Simulation summary

According to HSE12, the (010) facet of TaPt₅ (Cmmm) (11.8 Å film) (remark: doubtful: it includes the strain energy of another functional's geometry) has a surface energy of 1.7 J/m².
According to LDA, a neutral Si-on-Ga antisite in BaCaGa2Si2 (P63/mmc) (36-atom cell) has a density of states within about 0.4 eV of the Fermi level of 0.378 states/eV per atom.
According to MACE-MPA-0 (machine-learned potential), Mg₂Ge₂Se₃Te₃ (Cm) has a volume of 28 Å³ per atom.
At the HSE level, BaCa₂Sn (Cmcm) (remark: doubtful: it includes the strain energy of another functional's geometry) shows a formation energy of -0.5 eV per atom.
According to HSE06+D3(BJ), the Ta_{Hf} defect (13-fold site) in Hf₃Te₂ (I4/mmm) (1 in 15) has a substitution energy of 1.0 eV.
At the r2SCAN+D3(BJ) level, a two-dimensional crystal of 4H-silver iodide (3 layers) shows a cleavage energy of 0.3 J/m².
According to r2SCAN+SOC, the (11-20) facet of Ga₃B₂NP₄ (R3m) (5.2 Å film) has an electron affinity of 5.3 eV.
According to PBEsol+D3(BJ), Ca2SCl2 (R-3m) has a calculated smallest direct gap of 4.132 eV.
According to HSE, Ag₈Al (I4/mmm) has a formation energy of 0.0 eV per atom.
At the LDA+SOC level, the Nb_{W} defect (next to 6 Te) in W₂STe₃ (P-3m1) (25% Nb) (remark: doubtful) shows a net spin moment of the cell of 0.449 μB and a largest spin moment on one atom of 0.038 μB.
At the r²SCAN level, Mg₂Hg₄Se₃Te₃ (P1) shows a lattice constant a of 4.490 Å, a lattice constant b of 8.945 Å and a lattice constant c of 9.911 Å.
At the SevenNet-l3i5 (machine-learned potential) level, the Pb_{Ag} defect (13-fold site) in Ag₂Sn (P-62m) (1 in 18) shows a substitution energy of 0.4 eV.
According to r²SCAN, the (110) surface of Ta4Ru (I4/m) (15.3 Å film) has a density of states within about 0.2 eV of the Fermi level of 0.890 states/eV per atom.
At the HSE level, Zn₂SnSiN₄ (I-4) shows a calculated widest gap near the Fermi level of 2.796 eV and a calculated gap between filled and empty levels of 2.796 eV.
At the GGA-PBEsol level, HfTiV₂O₈ (Pm) shows a formation energy of -2.7 eV per atom.
At the SOGGA11 level, the neutral V_{Fe} defect in Yb₂FeS₄ (Fd-3m) (28-atom cell, from the pure elements) (remark: doubtful: it includes the strain energy of another functional's geometry) shows a formation energy of 0.5 eV.
According to HSE, the neutral Ge_{Pd} defect (5-fold site) in La₂Pd₃Ge₅ (C2/c) (40-atom cell) has a density of states within about 0.4 eV of the Fermi level of 0.265 states/eV per atom.
At the r²SCAN level, the Ga_{Zn} defect (site 2 of 2) in HgZnTe₂ (P2) (1 in 6) shows a lattice constant a of 6.416 Å, a lattice constant b of 6.394 Å, a lattice constant c of 9.965 Å, a mean distance from the doped site to its 4 nearest neighbours of 2.699 Å and a change in volume per atom of 1.587 %.
At the optB88-vdW level, Hf2Zr6AsP7 (P4/mmm) (far pair) shows a density of states within about 0.4 eV of the Fermi level of 0.448 states/eV per atom.
At the HSE level, the (010) surface of SrCuMnSe3 (P21/m) (3.9 Å film) shows a net magnetic moment of 0.7 μB per atom.
At the LAK level, TaPtSi (Pnma) shows a density of states within about 0.4 eV of the Fermi level of 0.469 states/eV per atom.
At the LDA level, a two-dimensional crystal of tolbachite (copper(II) chloride) (1 layer) shows an ionization potential of 6.9 eV.
According to LDA, a neutral Te vacancy (next to 2 Ti and 1 Zr) in ZrTiTe4 (P2/m) (24-atom cell, from the pure elements) has a formation energy of 2.1 eV.
At the GGA-PBEsol level, the (110) facet of Ca₂Cr₃O₈ (C2/m) (5.1 Å film) shows a calculated band gap of 0.0 eV.